1. amorphous Ga-Zn oxide (Ga:Zn = 1:5), O atom (bonded to 1 Ga and 3 Zn; 3.78 Å from the defect) at an O vacancy holding one H (charge -1; as H on metal; the missing O was bonded to 1 Ga and 3 Zn; nearest metals Zn at 1.6 Å, Zn at 2.2 Å, Zn at 2.2 Å, Ga at 2.3 Å and Zn at 3.3 Å): DFT (r2SCAN) (remark: such values missed their lab check; a learned potential made the glass; it may ionize in a larger cell; metals trap two of the electrons, and in HSE06 such forms are almost never as stable as charge +1) nuclear quadrupole coupling constant C_Q of ¹⁷O 1.95 MHz, electric field gradient asymmetry parameter 0.39
2. the reaction SiH3N(C(CH3)(NCH(CH3)2))(CH(CH3)2)* → iPr-amd* + SiH3* on Cu(111), iPr-amd: N,N'-diisopropylacetamidinate: harmonic transition-state theory on RPBE//rev-vdW-DF2 (remark: a lower, chelated state may have been missed; the reactant is unbound in this method, so this means little) decadic logarithm of the forward rate coefficient in s⁻¹ at 200 °C 6.1, decadic logarithm of the forward rate coefficient in s⁻¹ at 300 °C 7.3, decadic logarithm of the forward rate coefficient in s⁻¹ at 400 °C 8.1